Computed values

Ir(Me-amd)(CO)2 adsorbed on Ir(111) precovered with 23.6 B per nm², 1.61 nm² cell, Me-amd: N,N'-dimethylacetamidinate by rev-vdW-DF2 (remark: the surface itself rearranges; the layer rearranges into a higher form than its reference, and a lower one may exist; the search may have missed a lower arrangement of the layer) -> longest Ir-C bond length in the adsorbate 2.05 Å, longest C-O bond length in the adsorbate 1.31 Å
amorphous WO3, reaction W-O + NH3 → W-NH2 + H-O of one molecule with one W-O bond, at one 1.93 Å bond picked as typical, with the attacked W bonded to 6 O, and the leaving O to 2 W at an angle of 109° to the bond by r2SCAN+rVV10 (remark: this method missed its lab check on reaction energies; a learned potential made the glass; its cells are open ones, with large voids; the search is unsure in glasses with a metal; the attacked bond doesn't fully break) -> reaction energy relative to the gas-phase molecule and the pristine glass (negative = exothermic) 0.01 eV